trigonal MgZn2O3 in P3m1, fixed CdZn2O3 cell by DFT (PBEsol) => mean NN distance 2.033 angstrom, mean distance d_avg of the 4 nearest atoms from the Mg site 2.039 angstrom
monoclinic Hf2ZrS6 in C2/m, (001)-plane biaxial strain: +1%, cell clamped out of plane by PBE+D3(BJ) => mean NN distance 2.545 angstrom, shortest center-to-vertex distance in the Hf coordination polyhedron 2.542 angstrom, longest Hf bond length in the first coordination shell 2.546 angstrom
LaScO3 in P3m1, on the lattice of LaYO3 by DFT (PBE) => mean NN distance 2.208 angstrom, mean distance d_avg of the 4 nearest atoms from the Sc site 2.142 angstrom
Sr2H3I in P-3m1, +2% uniaxial strain along [1-100], other dimensions held by DFT (PBE) => mean NN distance 2.678 angstrom, shortest center-to-vertex distance in the Sr coordination polyhedron 2.469 angstrom, longest Sr bond length in the first coordination shell 2.507 angstrom
orthorhombic CdZn3S3Te in Pmm2, fixed CdSn3S3Te cell by DFT (PBEsol) => mean NN distance 2.479 angstrom, mean distance d_avg of the 6 nearest atoms from the Zn site 2.949 angstrom
tetragonal LuSi2NbO8 in I-4m2, (100)-plane biaxial strain: +3.6%, cell clamped out of plane by DFT (PBEsol) => mean NN distance 1.741 angstrom, shortest center-to-vertex distance in the O coordination polyhedron 1.657 angstrom, longest O bond length in the first coordination shell 1.676 angstrom
orthorhombic ordered Ta0.5Nb0.5 in Cmmm, fixed TaW cell by DFT (PBE) => mean NN distance 2.789 angstrom, mean distance d_avg of the 8 nearest atoms from the Nb site 2.807 angstrom
LaAu2Si2 in I4/mmm, on the lattice of LaCu2Si2 by DFT (PBE) => mean NN distance 2.523 angstrom, mean distance d_avg of the 4 nearest atoms from the Au site 2.489 angstrom
NbSi3C2Ge2 in P3m1, on the lattice of PbSi3C2Ge2 by rev-vdW-DF2 => mean NN distance 2.141 angstrom, Nb-site bond distance averaged over the first neighbor shell 2.872 angstrom
rhombohedral ordered Sc0.8Al0.2N in R-3m, +5.4% shear deformation between [11-20] and [0001] by DFT (PBEsol) => mean NN distance 2.136 angstrom, shortest center-to-vertex distance in the N coordination polyhedron 2.046 angstrom, longest N bond length in the first coordination shell 2.264 angstrom
CdZn3S4 in Pm, -2.4% biaxial strain in the (100) plane, other dimensions held by DFT (PBEsol) => mean NN distance 2.307 angstrom, shortest center-to-vertex distance in the Zn coordination polyhedron 2.263 angstrom, longest Zn bond length in the first coordination shell 2.315 angstrom
orthorhombic Ti2GeO6 in C222, +2.4% [100] uniaxial strain, lateral dimensions fixed by DFT (PBEsol) => mean NN distance 1.779 angstrom, shortest center-to-vertex distance in the Ge coordination polyhedron 1.751 angstrom, longest Ge bond length in the first coordination shell 1.751 angstrom
ThCr2Si2-type LaPd2As2, fixed CaPd2As2 cell by DFT (PBE) => mean NN distance 2.680 angstrom, mean distance d_avg of the 16 nearest atoms from the La site 3.344 angstrom
rhombohedral GaAl4As4Sb in R3m, (0001)-plane biaxial strain: -2.4%, cell clamped out of plane by DFT (PBE) => mean NN distance 2.473 angstrom, shortest center-to-vertex distance in the Sb coordination polyhedron 2.570 angstrom, longest Sb bond length in the first coordination shell 2.652 angstrom
orthorhombic HfVB2 in Pmn2_1, +0.75% shear deformation between [001] and [010] by DFT (PBEsol) => mean NN distance 2.070 angstrom, shortest center-to-vertex distance in the V coordination polyhedron 2.239 angstrom, longest V bond length in the first coordination shell 2.306 angstrom
ordered W0.5Mo0.5Te2, two-dimensional structure, in-plane strain: -0.8%, biaxial by DFT (r2SCAN) => mean NN distance 2.722 angstrom, out-of-plane distance between the outermost atoms 3.608 angstrom, shortest center-to-vertex distance in the W coordination polyhedron 2.721 angstrom, longest W bond length in the first coordination shell 2.724 angstrom